## Y$_2$Ir$_4$Ge$_3$Si [P$\bar{4}$m2], neutral missing Ir atom (site 1 of 3), supercell of 30 atoms
r2SCAN meta-GGA results
mean outward shift of the defect site's first shell of neighbours: -0.138 Å
largest shift of a host atom: 0.147 Å

## RbSnBi [P6$_3$mc], neutral missing Sn atom, supercell of 24 atoms
r2SCAN meta-GGA results
mean outward shift of the defect site's first shell of neighbours: -0.131 Å
largest shift of a host atom: 0.138 Å

## Pt$_5$Zn$_6$ [Immm], neutral Pt-on-Zn antisite (12-fold site), supercell of 33 atoms
r2SCAN meta-GGA results
mean outward shift of the defect site's first shell of neighbours: 0.011 Å
largest shift of a host atom: 0.176 Å

## SrCa$_2$Pd$_2$ [P4/mbm], neutral missing Ca atom, supercell of 30 atoms
r2SCAN meta-GGA results
mean outward shift of the defect site's first shell of neighbours: 0.001 Å
largest shift of a host atom: 0.363 Å

## SrPt$_5$Sb [P$\bar{1}$], neutral Sb-on-Pt antisite (site 2 of 5), supercell of 42 atoms
r2SCAN meta-GGA results
mean outward shift of the defect site's first shell of neighbours: 0.079 Å
largest shift of a host atom: 0.230 Å

## BaSrSiO$_4$ [P2$_1$/m], neutral missing O atom (site 2 of 3), supercell of 56 atoms
HSE06 hybrid DFT results
mean outward shift of the defect site's first shell of neighbours: -0.096 Å
largest shift of a host atom: 0.096 Å

## ThCr2Si2-type LaCo$_2$Si$_2$, neutral Co-on-Si antisite, supercell of 25 atoms
r2SCAN meta-GGA results
mean outward shift of the defect site's first shell of neighbours: -0.057 Å
largest shift of a host atom: 0.140 Å

## SrSnS$_2$F [P4/nmm], neutral S-on-Sn antisite, supercell of 40 atoms
r2SCAN meta-GGA results
remark: doubtful: the result may have an error that comes from the set-up or the analysis
mean outward shift of the defect site's first shell of neighbours: -0.091 Å

## Ca$_2$AgZn$_4$Ge$_3$ [P$\bar{4}$m2], neutral missing Ca atom, supercell of 30 atoms
DFT (PBEsol) results
mean outward shift of the defect site's first shell of neighbours: -0.013 Å
largest shift of a host atom: 0.074 Å

## Rb4SSe [P4/mmm], neutral S-on-Se antisite, 48-atom cell
HSE06 hybrid DFT results
mean outward shift of the defect site's first shell of neighbours: -0.067 Å
largest shift of a host atom: 0.067 Å

## Ru$_2$CoNi [P$\bar{6}$m2], neutral missing Co atom, supercell of 36 atoms
r2SCAN meta-GGA results
remark: doubtful
mean outward shift of the defect site's first shell of neighbours: -0.002 Å
largest shift of a host atom: 0.039 Å

## Ti$_3$CrC$_4$ [R$\bar{3}$m], neutral missing C atom (next to 6 Ti), supercell of 32 atoms
r2SCAN meta-GGA results
mean outward shift of the defect site's first shell of neighbours: 0.083 Å
largest shift of a host atom: 0.094 Å

## Mg$_2$LaZn$_4$ [I4/mmm], neutral missing La atom, supercell of 28 atoms
r2SCAN meta-GGA results
remark: doubtful: the result may have an error that comes from the set-up or the analysis
mean outward shift of the defect site's first shell of neighbours: -0.089 Å

## Li$_3$HTeO$_4$ [P2$_1$/m], neutral missing Te atom, supercell of 36 atoms
r2SCAN+D3(BJ) results
mean outward shift of the defect site's first shell of neighbours: 0.271 Å
largest shift of a host atom: 1.543 Å

## Hf$_2$ZrSn$_2$S$_{10}$ [Cm], neutral missing S atom (site 3 of 10), supercell of 30 atoms
r2SCAN+D3(BJ) results
mean outward shift of the defect site's first shell of neighbours: 0.407 Å
largest shift of a host atom: 0.566 Å

## Hf2WTiO8 [C2], neutral O vacancy (next to 2 Hf and 1 Ti), 36-atom cell
r2SCAN meta-GGA results
mean outward shift of the defect site's first shell of neighbours: -0.097 Å
largest shift of a host atom: 0.144 Å

## Ga$_7$P$_2$Sb$_5$ [Cm], neutral missing Ga atom (site 7 of 7), supercell of 42 atoms
r2SCAN meta-GGA results
mean outward shift of the defect site's first shell of neighbours: -0.483 Å
largest shift of a host atom: 2.071 Å

## MgCd$_2$HgSe$_4$ [Pmm2], neutral Cd-on-Hg antisite, supercell of 32 atoms
r2SCAN meta-GGA results
mean outward shift of the defect site's first shell of neighbours: -0.021 Å
largest shift of a host atom: 0.023 Å

## WRh$_7$ [Fm$\bar{3}$m], neutral W-on-Rh antisite (next to 12 Rh), supercell of 32 atoms
r2SCAN meta-GGA results
mean outward shift of the defect site's first shell of neighbours: -0.017 Å
largest shift of a host atom: 0.017 Å

## Ga$_4$BAs$_5$ [R3m], neutral missing As atom (site 3 of 5), supercell of 70 atoms
r2SCAN meta-GGA results
mean outward shift of the defect site's first shell of neighbours: -0.287 Å
largest shift of a host atom: 0.354 Å

## TiMo$_2$Al$_2$ [P4/mbm], neutral missing Al atom, supercell of 30 atoms
r2SCAN meta-GGA results
mean outward shift of the defect site's first shell of neighbours: -0.054 Å
largest shift of a host atom: 0.181 Å

## LaFe$_3$B$_4$O$_{12}$ [R32], neutral missing O atom (site 2 of 3), supercell of 40 atoms
r2SCAN meta-GGA results
remark: not the ground state
mean outward shift of the defect site's first shell of neighbours: 0.617 Å
largest shift of a host atom: 0.617 Å

## W$_3$MoSi$_8$ [P4/mmm], neutral missing W atom (site 1 of 2), supercell of 48 atoms
r2SCAN meta-GGA results
mean outward shift of the defect site's first shell of neighbours: -0.039 Å
largest shift of a host atom: 0.052 Å

## Pb$_3$CdSn$_2$S$_6$ [P$\bar{1}$], neutral Cd-on-Sn antisite, supercell of 36 atoms
DFT (PBEsol) results
mean outward shift of the defect site's first shell of neighbours: -0.110 Å
largest shift of a host atom: 0.197 Å

## In5NP4 [I-4], neutral In-on-P antisite, 30-atom cell
r2SCAN meta-GGA results
mean outward shift of the defect site's first shell of neighbours: 0.170 Å
largest shift of a host atom: 0.275 Å

## CaPdZn$_{11}$ [P$\bar{1}$], neutral missing Zn atom (site 4 of 7), supercell of 26 atoms
r2SCAN meta-GGA results
mean outward shift of the defect site's first shell of neighbours: -0.024 Å
largest shift of a host atom: 0.205 Å

## Ga$_4$P$_2$AsSb [Pm], neutral Ga-on-As antisite, supercell of 32 atoms
r2SCAN meta-GGA results
mean outward shift of the defect site's first shell of neighbours: -0.041 Å
largest shift of a host atom: 0.157 Å

## rock-salt lithium fluoride, neutral missing F atom, supercell of 32 atoms
r2SCAN meta-GGA results
mean outward shift of the defect site's first shell of neighbours: 0.030 Å
largest shift of a host atom: 0.030 Å

## Mg$_3$Ag$_{12}$Al [P4/mmm], neutral missing Mg atom (site 2 of 2), supercell of 32 atoms
r2SCAN meta-GGA results
mean outward shift of the defect site's first shell of neighbours: -0.048 Å
largest shift of a host atom: 0.098 Å

## Ba2Au3Cu [Fmmm], neutral Au vacancy (site 1 of 2), 36-atom cell
r2SCAN meta-GGA results
mean outward shift of the defect site's first shell of neighbours: 0.029 Å
largest shift of a host atom: 0.119 Å

## BaPt2CuGa4 [R-3m], neutral Ba vacancy, 32-atom cell
r2SCAN meta-GGA results
mean outward shift of the defect site's first shell of neighbours: -0.181 Å
largest shift of a host atom: 0.351 Å

## TaNi$_4$P$_2$ [P4$_2$/mnm], neutral missing Ni atom, supercell of 28 atoms
r2SCAN meta-GGA results
mean outward shift of the defect site's first shell of neighbours: -0.052 Å
largest shift of a host atom: 0.154 Å